Simulation summary

Q: What does PBEsol ΔSCF on r2SCAN geometries give for a Si atom (bonded to 3 O at 1.66 to 1.69 Å and 1 Ti at 2.87 Å; 1.1 Å from the defect's centre; 3.0 Å into the amorphous SiO2 from the electrode's outer plane) at an O vacancy (2.0 Å into the amorphous SiO2 from the electrode's outer plane) in a stack of amorphous layers of HfO₂ and SiO₂ between TiN(001) contacts with 1.7 × 10¹⁴ cm⁻² of additional oxygen (remark: atoms' shifts narrowly missed their lab check; one small model of the interface; the stack has a lower, rebuilt form; the oxide's binding energies are probably too high)?
A: The Si 2p XPS peak position in binding energy (E_F = 0, calibrated to one measured peak) is 101.11 eV.